Calculated properties

| Formula | Symmetry | Case | Functional | Remark | Result |
|---|---|---|---|---|---|
| UAl3 | Pm-3m | (111) surface, 12.2 Å film | LDA | not the ground state; doubtful | DOS within ~0.2 eV of E<sub>F</sub> 1.932 states/eV per atom; spin polarization ratio near the Fermi energy 44.99 % |
| Nb2MoGa2 | P4/mbm | (100) surface, 10.1 Å film | MVS | - | DOS within ~0.2 eV of E<sub>F</sub> 0.631 states/eV per atom |
| Fe<sub>3</sub>Co<sub>2</sub>Pd (110) | P4/mmm | film 5.8 angstroms in thickness | r²SCAN | - | DOS within ~0.2 eV of E<sub>F</sub> 0.490 states/eV per atom; largest local spin magnetic moment μ<sub>spin</sub> 3.269 Bohr magnetons |
| NbW<sub>2</sub>Mo (110) | F-43m | film 6.7 angstroms in thickness | HSE12 | - | DOS within ~0.2 eV of E<sub>F</sub> 0.721 states/eV per atom |
| LaAgPb | - | film with its surfaces parallel to the (11-20) planes, about 7 Å thick, with gold in place of the outermost silver | GGA-PBEsol | doubtful | DOS within ~0.2 eV of E<sub>F</sub> 0.585 states/eV per atom |
| FeAu<sub>4</sub> (001) | I4/mmm | film 9.9 angstroms in thickness | HSE | - | DOS within ~0.2 eV of E<sub>F</sub> 0.224 states/eV per atom; spin polarization ratio near the Fermi energy -10.85 %; largest local spin magnetic moment μ<sub>spin</sub> 3.439 Bohr magnetons |
| BaSrPdGa | R3m | (11-20) surface, 6.7 Å film | r²SCAN | - | DOS within ~0.2 eV of E<sub>F</sub> 0.916 states/eV per atom |
| YNi<sub>2</sub>Sb<sub>2</sub> | - | film with its surfaces parallel to the (100) planes, film thickness ~9 Å, plane indexed on the ordered lattice, Pd replacing the outermost Ni atoms | HSE | - | DOS within ~0.2 eV of E<sub>F</sub> 0.421 states/eV per atom |
| Ru<sub>2</sub>RhCo<sub>3</sub> (11-20) | P3m1 | film 3.9 angstroms in thickness | HSE | - | DOS within ~0.2 eV of E<sub>F</sub> 0.295 states/eV per atom; spin polarization ratio near the Fermi energy 7.46 %; largest local spin magnetic moment μ<sub>spin</sub> 2.349 Bohr magnetons |
| Mo2AlC | R3m | (11-20) surface, 7.5 Å film | GGA-PBEsol | - | DOS within ~0.2 eV of E<sub>F</sub> 0.719 states/eV per atom |
| Fe<sub>5</sub>Ni | C2/m | - | GGA-PBEsol | not the ground state | DOS within ~0.2 eV of E<sub>F</sub> 1.490 states/eV per atom; spin polarization ratio near the Fermi energy -6.48 %; Voigt–Reuss–Hill shear modulus 163.0 GPa; Young's modulus (Voigt–Reuss–Hill average) 405.9 GPa; largest local spin magnetic moment μ<sub>spin</sub> 1.270 Bohr magnetons; Poisson's ratio (Voigt–Reuss–Hill average) 0.245 |
| NiTeS | P3m1 | - | MGGAC | - | DOS within ~0.2 eV of E<sub>F</sub> 0.394 states/eV per atom; average v<sub>F</sub> 5.007 10⁵ m/s |
| Au<sub>2</sub>In (101) | I4/mcm | film 6.8 angstroms in thickness | HSE12s | - | DOS within ~0.2 eV of E<sub>F</sub> 0.262 states/eV per atom |
| Ta<sub>2</sub>WCo<sub>9</sub> | - | film with its surfaces parallel to the (0001) planes, ~12 Å slab cut parallel to the {111} planes of the cubic parent structure | LDA | - | DOS within ~0.2 eV of E<sub>F</sub> 1.309 states/eV per atom |
| Mg<sub>2</sub>PdAu<sub>6</sub> (010) | C2/m | film 7.9 angstroms in thickness | r²SCAN | doubtful | DOS within ~0.2 eV of E<sub>F</sub> 0.320 states/eV per atom |
| LaRhGe (010) | C2/m | film 8.8 angstroms in thickness | WC | - | DOS within ~0.2 eV of E<sub>F</sub> 0.782 states/eV per atom |